Task: estimate the HSE06 result for Mg2Zn2SSe3 in Fmm2, orthorhombic ((3+3) SL).
Answer: theoretical bandgap energy 2.99 eV

Task: estimate the B3LYP result for Zn2C in Fm-3m, cubic.
Answer: theoretical bandgap energy 0.96 eV